{"formula": "HfAg4Zn", "sg": "F-43m, cubic", "xc": "WC", "calculated band gap [eV]": 0.0}
{"formula": "CsGeH", "sg": "P2_1/m, monoclinic", "xc": "GGA-PBEsol", "remark": "doubtful", "average distance from the Ge site to its first coordination shell [angstrom]": 1.618}
{"formula": "Tl2ZnSnSe4", "sg": "I-42m, tetragonal", "xc": "AM05", "enthalpy of formation [eV/atom]": -0.5}
{"formula": "calcium orthogermanate", "sg": "P2_1/c, monoclinic", "xc": "r²SCAN", "remark": "doubtful", "directionally averaged hole effective mass (harmonic mean) [m_0]": 3.664}